We ran r2SCAN+U on triclinic Al8V5O32P3 [P1, triclinic] and found that its crystal density is 2.17 g/cm^3 and its energy relative to competing phases is 31 meV per atom.
We ran r2SCAN+U on rhombohedral FeLaO3 [R-3, rhombohedral] and found that its shear modulus μ is 39 GPa and its E is 107 GPa. When FeLaO3 (Pnma) is measured, the Young's modulus is 213 GPa (ceramic).
When monoclinic V2K4O7 [C2/m, monoclinic] is calculated with r2SCAN+U, the crystal density is 2.72 g/cm^3 and the energy relative to competing phases is 59 meV per atom.
When Li6AsI3 [P63mc] is calculated with r2SCAN+D4, the calculated E_g (direct) is 3.18 eV.
We ran r2SCAN0 on CaBeF4 [Cmcm] and found that its mean atomic volume is 12 Å3/atom.
When orthorhombic In2NiS4 [Imma, orthorhombic] is calculated with r2SCAN+rVV10, the ΔE_f is -0.7 eV atom⁻¹.
We ran r2SCAN meta-GGA on orthorhombic PSeS [Fdd2, orthorhombic] and found that its net spin moment is 0.0 μB/atom.
We ran DFT (PBE) on cubic Sr2LiIO6 [Fm-3m, cubic] and found that its calculated E_g (direct) is 2.30 eV.
We ran PBE+U on YCrO4 [I41/a] (remark: the magnetic order is undecided) and found that its max. atomic moment is 0.82 μ_B, its saturation magnetisation μ_0M_s is 0.16 T and its energy of the lowest non-ferromagnetic order relative to the ferromagnetic state is 0.0 meV per magnetic atom.
When Rb2OsNbO6 [Fm-3m] is calculated with r2SCAN meta-GGA, the max. atomic moment is 1.08 μ_B and the magnitude of the spin polarization at the Fermi level is 0.0 %.
When orthorhombic Ta2CuS4 [Pmc21, orthorhombic] is calculated with r2SCAN+rVV10, the net spin moment is 0.0 μB/atom.
We ran HSE06 hybrid DFT on KSnP [P-3m1] and found that its calculated E_g (direct) is 1.30 eV.
We ran DFT (PBE) on rhombohedral CaSiF6 [R-3, rhombohedral] and found that its calculated energy band gap is 7.4 eV.
We ran HSEsol on monoclinic CdY2Se4 [P2/m, monoclinic] and found that its calculated E_g (direct) is 2.12 eV, its crystal density is 5.49 g/cm^3 and its energy relative to competing phases is 84 meV per atom.
We ran DFT (PBE) on Ni4CoFe4S8 [F-43m] and found that its bulk modulus B_0 is 125 GPa.
When orthorhombic CsTcO2HF2 [Pnma, orthorhombic] is calculated with r2SCAN meta-GGA, the crystal density is 5.03 g/cm^3, the energy relative to competing phases is 0 meV per atom and the cohesive energy E_c is 4.50 eV atom⁻¹.